Computed values

G0W0@ωB97X-D3(BJ)//ωB97X-D3(BJ) run on gaseous HfCpF3, name: (cyclopentadienyl)trifluorohafnium (remark: not checked against measurements) finished: vertical ionization energy from occupied level 7 (counted from the HOMO, degenerate levels as one) = 15.3 eV, vertical ionization energy from occupied level 8 (counted from the HOMO, degenerate levels as one) = 15.3 eV, vertical ionization energy from occupied level 9 (counted from the HOMO, degenerate levels as one) = 18.4 eV, vertical ionization energy from occupied level 10 (counted from the HOMO, degenerate levels as one) = 18.9 eV, vertical ionization energy from occupied level 11 (counted from the HOMO, degenerate levels as one) = 23.5 eV, vertical ionization energy from occupied level 12 (counted from the HOMO, degenerate levels as one) = 28.0 eV
G0W0@ωB97X-D3(BJ)//ωB97X-D3(BJ) run on gaseous P(NH2)(OtBu)2, name: aminobis(tert-butoxy)phosphine finished: vertical ionization energy from occupied level 7 (counted from the HOMO, degenerate levels as one) = 12.5 eV, vertical ionization energy from occupied level 8 (counted from the HOMO, degenerate levels as one) = 13.0 eV, vertical ionization energy from occupied level 9 (counted from the HOMO, degenerate levels as one) = 13.1 eV, vertical ionization energy from occupied level 10 (counted from the HOMO, degenerate levels as one) = 13.5 eV, vertical ionization energy from occupied level 11 (counted from the HOMO, degenerate levels as one) = 14.0 eV, vertical ionization energy from occupied level 12 (counted from the HOMO, degenerate levels as one) = 14.4 eV
G0W0@ωB97X-D3(BJ)//ωB97X-D3(BJ) run on gaseous TaCl2(OH), name: dichloro(hydroxo)tantalum (remark: not checked against measurements; a ground state's spin is unsure; spin-contaminated) finished: vertical ionization energy from occupied level 7 (counted from the HOMO, degenerate levels as one) = 14.2 eV, vertical ionization energy from occupied level 8 (counted from the HOMO, degenerate levels as one) = 18.8 eV, vertical ionization energy from occupied level 9 (counted from the HOMO, degenerate levels as one) = 24.9 eV, vertical ionization energy from occupied level 10 (counted from the HOMO, degenerate levels as one) = 31.6 eV
G0W0@ωB97X-D3(BJ)//ωB97X-D3(BJ) run on gaseous Fe(C4H6)(CO), name: (butadiene)(carbonyl)iron (remark: not checked against measurements; spin-contaminated) finished: vertical ionization energy from occupied level 7 (counted from the HOMO, degenerate levels as one) = 9.6 eV, vertical ionization energy from occupied level 8 (counted from the HOMO, degenerate levels as one) = 9.7 eV, vertical ionization energy from occupied level 9 (counted from the HOMO, degenerate levels as one) = 10.3 eV, vertical ionization energy from occupied level 10 (counted from the HOMO, degenerate levels as one) = 11.9 eV, vertical ionization energy from occupied level 11 (counted from the HOMO, degenerate levels as one) = 12.1 eV, vertical ionization energy from occupied level 12 (counted from the HOMO, degenerate levels as one) = 13.0 eV
G0W0@ωB97X-D3(BJ)//ωB97X-D3(BJ) run on gaseous CoH(cod), name: (1,5-cyclooctadiene)hydridocobalt (remark: not checked against measurements; a ground state's spin is unsure) finished: vertical ionization energy from occupied level 7 (counted from the HOMO, degenerate levels as one) = 8.6 eV, vertical ionization energy from occupied level 8 (counted from the HOMO, degenerate levels as one) = 8.8 eV, vertical ionization energy from occupied level 9 (counted from the HOMO, degenerate levels as one) = 9.7 eV, vertical ionization energy from occupied level 10 (counted from the HOMO, degenerate levels as one) = 10.0 eV, vertical ionization energy from occupied level 11 (counted from the HOMO, degenerate levels as one) = 10.5 eV, vertical ionization energy from occupied level 12 (counted from the HOMO, degenerate levels as one) = 10.8 eV
G0W0@ωB97X-D3(BJ)//ωB97X-D3(BJ) run on gaseous CrBr3, name: chromium tribromide (remark: not checked against measurements) finished: vertical ionization energy from occupied level 7 (counted from the HOMO, degenerate levels as one) = 11.8 eV, vertical ionization energy from occupied level 8 (counted from the HOMO, degenerate levels as one) = 12.3 eV, vertical ionization energy from occupied level 9 (counted from the HOMO, degenerate levels as one) = 12.4 eV, vertical ionization energy from occupied level 10 (counted from the HOMO, degenerate levels as one) = 12.9 eV, vertical ionization energy from occupied level 11 (counted from the HOMO, degenerate levels as one) = 13.2 eV, vertical ionization energy from occupied level 12 (counted from the HOMO, degenerate levels as one) = 13.3 eV
G0W0@ωB97X-D3(BJ)//ωB97X-D3(BJ) run on gaseous ZrF2Cl2, name: dichlorodifluorozirconium (remark: not checked against measurements) finished: vertical ionization energy from occupied level 7 (counted from the HOMO, degenerate levels as one) = 15.9 eV, vertical ionization energy from occupied level 8 (counted from the HOMO, degenerate levels as one) = 16.4 eV, vertical ionization energy from occupied level 9 (counted from the HOMO, degenerate levels as one) = 25.0 eV, vertical ionization energy from occupied level 10 (counted from the HOMO, degenerate levels as one) = 35.8 eV, vertical ionization energy from occupied level 11 (counted from the HOMO, degenerate levels as one) = 39.5 eV
G0W0@ωB97X-D3(BJ)//ωB97X-D3(BJ) run on gaseous NbF5(PH3), name: pentafluoro(phosphine)niobium (remark: not checked against measurements) finished: vertical ionization energy from occupied level 7 (counted from the HOMO, degenerate levels as one) = 15.6 eV, vertical ionization energy from occupied level 8 (counted from the HOMO, degenerate levels as one) = 16.3 eV, vertical ionization energy from occupied level 9 (counted from the HOMO, degenerate levels as one) = 16.7 eV, vertical ionization energy from occupied level 10 (counted from the HOMO, degenerate levels as one) = 17.3 eV, vertical ionization energy from occupied level 11 (counted from the HOMO, degenerate levels as one) = 22.7 eV, vertical ionization energy from occupied level 12 (counted from the HOMO, degenerate levels as one) = 35.4 eV
G0W0@ωB97X-D3(BJ)//ωB97X-D3(BJ) run on gaseous Hf(SiCl3)(NMe2)3, name: tris(dimethylamido)(trichlorosilyl)hafnium (remark: not checked against measurements) finished: vertical ionization energy from occupied level 7 (counted from the HOMO, degenerate levels as one) = 11.9 eV, vertical ionization energy from occupied level 8 (counted from the HOMO, degenerate levels as one) = 12.7 eV, vertical ionization energy from occupied level 9 (counted from the HOMO, degenerate levels as one) = 13.2 eV, vertical ionization energy from occupied level 10 (counted from the HOMO, degenerate levels as one) = 13.4 eV, vertical ionization energy from occupied level 11 (counted from the HOMO, degenerate levels as one) = 13.6 eV, vertical ionization energy from occupied level 12 (counted from the HOMO, degenerate levels as one) = 14.1 eV
G0W0@ωB97X-D3(BJ)//ωB97X-D3(BJ) run on gaseous CF3, name: trifluoromethyl radical (remark: not checked against measurements) finished: vertical ionization energy from occupied level 7 (counted from the HOMO, degenerate levels as one) = 21.2 eV, vertical ionization energy from occupied level 8 (counted from the HOMO, degenerate levels as one) = 23.8 eV, vertical ionization energy from occupied level 9 (counted from the HOMO, degenerate levels as one) = 24.4 eV, vertical ionization energy from occupied level 10 (counted from the HOMO, degenerate levels as one) = 39.4 eV
G0W0@ωB97X-D3(BJ)//ωB97X-D3(BJ) run on gaseous MoF5(NHtBu), name: (tert-butylamido)pentafluoromolybdenum (remark: not checked against measurements) finished: vertical ionization energy from occupied level 7 (counted from the HOMO, degenerate levels as one) = 14.0 eV, vertical ionization energy from occupied level 8 (counted from the HOMO, degenerate levels as one) = 14.2 eV, vertical ionization energy from occupied level 9 (counted from the HOMO, degenerate levels as one) = 14.6 eV, vertical ionization energy from occupied level 10 (counted from the HOMO, degenerate levels as one) = 14.6 eV, vertical ionization energy from occupied level 11 (counted from the HOMO, degenerate levels as one) = 14.7 eV, vertical ionization energy from occupied level 12 (counted from the HOMO, degenerate levels as one) = 15.2 eV
G0W0@ωB97X-D3(BJ)//ωB97X-D3(BJ) run on gaseous CHF2CHF2, name: 1,1,2,2-tetrafluoroethane finished: vertical ionization energy from occupied level 7 (counted from the HOMO, degenerate levels as one) = 17.0 eV, vertical ionization energy from occupied level 8 (counted from the HOMO, degenerate levels as one) = 19.1 eV, vertical ionization energy from occupied level 9 (counted from the HOMO, degenerate levels as one) = 19.1 eV